diffusion of the interstitial Cu along the Σ11 (113)[1-10] symmetric tilt grain boundary in rock-salt TiN | RPBE (remark: not checked against measurements) | energy of the defect at the boundary minus that of the same defect in bulk TiN: -6.89 eV